HSE06 on r²SCAN+rVV10 geometries predicts that polar orthorhombic (Pca21) HfO2 with Mg on 3.12% of the cation sites and compensating vacancies on 1.56% of the O sites (clamped to the polar phase's (111) plane at +2% biaxial strain, in its own lowest orientation, one quasi-random Hf31MgO63 cell) (remark: not checked against measurements) has a highest filled level relative to the polar Pca21 film's (aligned at the anions) of 0.00 eV and a lowest empty level relative to the polar Pca21 film's (aligned at the anions) of 0.00 eV.
HSE06 on r²SCAN+rVV10 geometries predicts that the antipolar Pbca phase of HfO2 with uncompensated oxygen vacancies at 3.12% of the oxygen sites (epitaxially matched to polar-phase (111) at -2% in-plane biaxial strain, oriented to minimize its own energy, Hf32O62 cell) (remark: not checked against measurements) has a highest filled level relative to the polar Pca21 film's (aligned at the anions) of -0.03 eV and a lowest empty level relative to the polar Pca21 film's (aligned at the anions) of 0.05 eV.
HSE06 on r²SCAN+rVV10 geometries gives ZrO2 in the tetragonal P42/nmc structure with Ca replacing 3.12% of the cations, charge-balanced by vacancies on 1.56% of the O sites (0% biaxial strain relative to the polar phase's (001) plane, lowest-energy orientation for this phase, one Zr31CaO63 SQS cell) (remark: not checked against measurements) a highest filled level relative to the polar Pca21 film's (aligned at the anions) of -0.10 eV and a lowest empty level relative to the polar Pca21 film's (aligned at the anions) of 0.36 eV.
HSE06 on r²SCAN+rVV10 geometries predicts that polar orthorhombic (Pca21) Hf0.5Zr0.5O2 with Ca on 3.12% of the cation sites and compensating vacancies on 1.56% of the O sites (clamped to the polar phase's (111) plane at -3% biaxial strain, in its own lowest orientation, one quasi-random Zr16Hf15CaO63 cell) (remark: not checked against measurements) has a highest filled level relative to the polar Pca21 film's (aligned at the anions) of 0.00 eV and a lowest empty level relative to the polar Pca21 film's (aligned at the anions) of -0.02 eV.